| formula | space group | theory | CBM effective mass [m_e] |
|---|---|---|---|
| NaIF2 | R-3m | GGA-PBEsol | 0.73 |